DFT results

Q: What does DFT-r2SCAN give for P_Ga in zinc-blende GaAs (net charge +2 e)?
A: The displacement of P from the lattice site is 0.00 Å.

Q: What does ωB97M-V/SMD//B3LYP-D4 give for the splitting of the silicon model compound SiHF2-SiH3 at the Si-Si bond by HF in water (associative pathway, 3 additional explicit waters, etchant concentration 1 mol/L) (remark: this method missed its lab check)?
A: The Gibbs energy barrier at 25 °C (largest rise from the reactants or any minimum reached first) is 76.3 kJ/mol, the log10 of the Eyring rate per bond in s⁻¹ (25 °C, 1 mol/L of etchant) is -0.6 and the log10 of the second-order Eyring rate constant per bond in L mol⁻¹ s⁻¹ (25 °C, dilute limit) is -0.6.

Task: estimate the TASK result for an O vacancy near the interface of amorphous Al2O3 on β-Ga2O3(-201) (6.0 Å into the β-Ga2O3 from interface 2, at a site bonded to 4 Ga) (remark: one site in one model; a metastable level in HSE06; the same calculation in HSE06 missed its lab check).
Answer: transition level above valence band of β-Ga2O3 (+2/+1) 3.61 eV and transition level above valence band of β-Ga2O3 (+1/0) 1.84 eV

Task: estimate the DFT-HSE06 result for oxygen vacancy near the a-HfO2/a-InGaZnO4 interface (a-HfO2 side, 0.0 Å from interface 1, local coordination 2 Hf + 1 In + 1 Zn) (remark: one site in one model).
Answer: net spin moment (charge state +2) 0.00 μB and shortest distance across the vacancy, Zn-Hf (charge state +2) 3.15 Å